DFT results

In1 La2 in P6_3/mmc by r²SCAN => density 6.57 g/cm³, cohesive energy 3.90 eV/atom